r²SCAN predicts that Sc2PBi [R-3m, #166] has a N(E) within ~0.4 eV of E_F of 0.331 states/eV per atom.
r²SCAN predicts that MgSc4In3 [Pmma] has a N(E) within ~0.4 eV of E_F of 0.735 states/eV per atom.